Calculated properties

1. hexagonal gallium(III) nitride, As dopant on a N site, charge 0, atom: N with 4 Ga at 1.96 Å, 5.2 Å from the defect: r2SCAN ΔSCF (remark: such values missed their lab check) N 1s binding energy shift with respect to the pristine bulk 0.03 eV, N 1s initial-state CLS vs. defect-free bulk 0.06 eV, core-hole screening component of the nitrogen 1s XPS chemical shift vs. the defect-free crystal -0.03 eV
2. amorphous Al2O3 with 7.2 F per nm², N atom (bonded to 2 H and N, and to Al of the surface) of intact adsorbed N2H4, coverage 0.90 per nm²: HSE06 ΔSCF on r2SCAN+rVV10 geometries (remark: not checked against measurements; one small patch, and a learned potential made the glass; the surface is metastable, as it has a lower form) ΔBE(N 1s) vs. N bonded to 2 H and N in N₂H₄(g) 2.41 eV
3. beta-silicon nitride, Rh dopant on a Si site, charge +1, atom: N with 2 Si at 1.75 to 1.76 Å and 1 Rh at 1.82 Å, 1.8 Å from the defect: HSE06 ΔSCF on r2SCAN geometries (remark: such values missed their lab check) N 1s core-level shift relative to the same site in the perfect crystal 1.29 eV, ΔEB(N 1s) relative to the perfect-crystal N site average 0.98 eV
4. Si₃N₄/GaN (polar faces), N atom (bonded to 3 Si at 1.74 to 1.78 Å; 2.9 Å from the defect's centre; 4.2 Å into the amorphous Si3N4 from the interface at the Ga face (0001) of GaN) at an N vacancy (charge 0; spin moment 1 μB; 5.1 Å into the amorphous Si3N4 from the interface at the Ga face (0001) of GaN) in a stack: r2SCAN ΔSCF on HSE06 geometries (remark: atoms' shifts narrowly missed their lab check; one small model of the interface; the mean of any spin-split line; includes a wider rearrangement of the stack; atoms move off their sites) N 1s core-level shift (CLS) referenced to the same atom in the defect-free cell 0.02 eV
5. clean amorphous InGaZnO₄, N atom (in C2H8NSi; bonded to 2 C and Si, and to Zn of the surface) of reacted SiH3(NMe2) (split into C2H8NSi (on O and Zn) and H (on Ga)), adsorbed at an areal density of 0.86/nm²: PBEsol ΔSCF on r2SCAN+rVV10 geometries (remark: not checked against measurements; one small patch, and a learned potential made the glass; other products may be lower) core-level N 1s binding-energy shift (relative to N bonded to 2 C and Si in gaseous SiH3(NMe2)) 1.08 eV
6. α-cristobalite SiO₂(101) surface with 4.9 single silanol groups per nm², N atom (in a molecule with no bond to the surface; bonded to 3 C; accepting an H bond from O) of intact adsorbed NEt3, adsorbed at an areal density of 0.61/nm²: r2SCAN ΔSCF on r2SCAN+rVV10 geometries (remark: not checked against measurements) core-level N 1s binding-energy shift (relative to N bonded to 3 C in gaseous NEt3) 1.00 eV, initial-state part of the N 1s shift (relative to N bonded to 3 C in gaseous NEt3) 1.76 eV, final-state (screening) part of the N 1s shift (relative to N bonded to 3 C in gaseous NEt3) -0.76 eV
7. wurtzite AlN in P63mc, B on Al's site, charge 0, atom: N with 4 Al at 1.87 to 1.88 Å, 3.1 Å from the defect: r2SCAN ΔSCF (remark: such values missed their lab check) N 1s binding energy shift with respect to the pristine bulk -0.14 eV, N 1s initial-state CLS vs. defect-free bulk -0.21 eV, core-hole screening component of the nitrogen 1s XPS chemical shift vs. the defect-free crystal 0.07 eV
8. clean (111) surface of rhodium, N atom (in N2; bonded to N, and to Rh of the surface) of reacted N2O (split into N2 (on Rh) and O (on Rh)), adsorbed at an areal density of 1.01/nm²: RPBE ΔSCF on r2SCAN+rVV10 geometries (remark: not checked against measurements; other products may be lower) N 1s binding energy shift relative to N bonded to N in gas-phase N₂O, after adding the work function of the adsorbate-free surface -3.01 eV
9. clean TiN(100) surface, N atom (in N2; bonded to N, and to Ti of the surface) of reacted N2O (split into N2 (on Ti) and O (on Ti)), adsorbed at an areal density of 0.86/nm²: r2SCAN ΔSCF on r2SCAN+rVV10 geometries (remark: not checked against measurements; other products may be lower) core-level N 1s binding-energy shift (relative to N bonded to N and O in gaseous N2O, after adding the adsorbate-free surface's work function) -9.49 eV, initial-state part of the N 1s shift (relative to N bonded to N and O in gaseous N2O, after adding the adsorbate-free surface's work function) -3.99 eV, final-state (screening) part of the N 1s shift (relative to N bonded to N and O in gaseous N2O, after adding the adsorbate-free surface's work function) -5.50 eV
10. disilicon dinitride oxide in Cmc2₁, No. 36, interstitial H atom adjacent to a P dopant on a Si site, charge -2, atom: N with 1 H at 1.08 Å and 2 Si at 1.68 to 1.69 Å, 1.1 Å from the defect: HSE06 ΔSCF on r2SCAN geometries (remark: such values missed their lab check) N 1s binding energy shift with respect to the pristine bulk -1.92 eV
11. TiN(001)/amorphous Al₂O₃/TiN(001) with an excess of 5.2 O atoms nm⁻², N atom (bonded to 5 Ti at 2.04 to 2.17 Å; 4.0 Å from the defect's centre; in the electrode's outer plane) at La on Al's site (3.6 Å into the amorphous Al2O3 from the electrode's outer plane) in a stack: r2SCAN ΔSCF (remark: atoms' shifts narrowly missed their lab check; one small model of the interface; the stack has a lower, rebuilt form; includes a wider rearrangement of the stack; atoms move off their sites) N 1s core-level shift (CLS) referenced to the same atom in the defect-free cell -0.12 eV
12. a-HfO₂ with OH coverage of 6.7 nm⁻², N atom (in C6H18HfN3; bonded to 2 C and Hf, and to Hf of the surface) of the adsorbed product of the step O-H* + Hf(NMe2)4 → O-Hf(NMe2)3* + HNMe2, adsorbed at an areal density of 0.84/nm²: HSE06 ΔSCF on r2SCAN+rVV10 geometries (remark: not checked against measurements; one small patch, and a learned potential made the glass; the product may have lower forms) ΔEB(N 1s) vs. N bonded to 2 C and 1 Hf in Hf(NMe2)4(g) -0.55 eV
13. clean (0001) surface of ruthenium, N atom (bonded to 2 H and N, and to Ru of the surface; one of 2 alike) of intact adsorbed N2H4, adsorbed at an areal density of 0.99/nm²: RPBE ΔSCF on r2SCAN+rVV10 geometries (remark: not checked against measurements) N 1s XPS chemical shift vs. N bonded to 2 H and N in N₂H₄ vapor with the adsorbate-free substrate's work function added -0.09 eV
14. Si₃N₄/Al₀.₂₅Ga₀.₇₅N (polar faces), N atom (bonded to 1 Si at 1.88 Å, 1 Al at 1.89 Å and 2 Ga at 1.98 to 2.04 Å; 5.2 Å from the defect's centre; 0.7 Å into the Al0.25Ga0.75N from the interface at the N face (000-1) of Al0.25Ga0.75N) at an N vacancy (charge -1; 1.8 Å into the amorphous Si3N4 from the interface at the N face (000-1) of Al0.25Ga0.75N) in a stack: r2SCAN ΔSCF on HSE06 geometries (remark: atoms' shifts narrowly missed their lab check; one small model of the interface) shift in the nitrogen 1s core-electron binding energy from its mean inside the pristine Al₀.₂₅Ga₀.₇₅N 0.50 eV
15. ZrO₂(1̄11) (monoclinic, clean surface), N atom (in C6H18HfN3; bonded to 2 C and Hf) of the adsorbed product of the step Hf(NMe2)4 → Hf(NMe2)3* + NMe2*, adsorbed at an areal density of 0.75/nm²: PBEsol ΔSCF on r2SCAN+rVV10 geometries (remark: not checked against measurements; the product may have lower forms) ΔEB(N 1s) vs. N bonded to 2 C and 1 Hf in Hf(NMe2)4(g) -0.18 eV
16. diamond cubic silicon, interstitial N atom adjacent to substitutional N, charge 0, atom: N with 3 Si at 1.77 to 1.82 Å, part of the defect: r2SCAN ΔSCF (remark: such values missed their lab check; one k-point can split like atoms by about 0.3 eV) N 1s core-level binding energy shift relative to substitutional N on the Si site in charge state -1 0.34 eV, initial-state N 1s binding-energy shift with respect to the N_Si defect with charge -1 0.10 eV, final-state contribution to the N 1s core-level shift relative to N on the Si site in charge state -1 0.24 eV
17. (111) surface of iridium with 25% of its fcc hollows occupied by oxygen in a 2×2 superstructure, N atom (bonded to 3 C, and to Ir of the surface) of intact adsorbed NMe3, adsorbed at an areal density of 0.98/nm²: RPBE ΔSCF on r2SCAN+rVV10 geometries (remark: not checked against measurements) core-level N 1s binding-energy shift (relative to N bonded to 3 C in gaseous NMe3, after adding the adsorbate-free surface's work function) 0.58 eV
18. clean (110) surface of molybdenum, N atom (in H6NSi3; bonded to 3 Si, and to Mo of the surface) of reacted trisilylamine (split into H7NSi3 (on Mo) and 2 × H (on Mo)), adsorbed at an areal density of 0.89/nm²: RPBE ΔSCF on r2SCAN+rVV10 geometries (remark: not checked against measurements; other products may be lower) XPS chemical shift of N 1s vs. N bonded to 3 Si in SiH₃(NSi₂H₆)(g) (adsorbate-free surface work function added) -2.05 eV
19. bare CoSi₂(111) slab whose topmost trilayer is Si–Co–Si, N atom (in C2H8NSi; bonded to 2 C and Si, and to Si of the surface) of reacted SiH3(NMe2) (split into C2H8NSi (on Co and Si) and H (on Co and Si)), adsorbed at an areal density of 0.91/nm²: PBEsol ΔSCF on r2SCAN+rVV10 geometries (remark: not checked against measurements; other products may be lower) core-level N 1s binding-energy shift (relative to N bonded to 2 C and Si in gaseous SiH3(NMe2), after adding the adsorbate-free surface's work function) 0.18 eV